Computed values

At the HSE06+D3(BJ) level, a 2D sheet of NbS2 (P-6m2, #187) (1 layer) shows a density of electronic states g(E) within roughly 0.2 eV on either side of the Fermi level of 0.755 states/eV per atom.